Computed values

| crystal | case | method | remark | result |
|---|---|---|---|---|
| one Se atom on free-standing monolayer h-BN with a single B vacancy whose 3 rim atoms are replaced by O | at the transition state for passing through | HSE06-D3(BJ) on r2SCAN+rVV10 geometries | bonds of the sheet break open | computed Γ-point band gap (71-atom sheet supercell) 3.63 eV |
| one oxygen atom on suspended monolayer 1H-WSe$_2$ with a single top-side selenium vacancy | at the transition state for permeation | r2SCAN+rVV10 | the highest hop lies on one face, not in the crossing | computed Γ-point band gap (80-atom sheet supercell) 0.94 eV |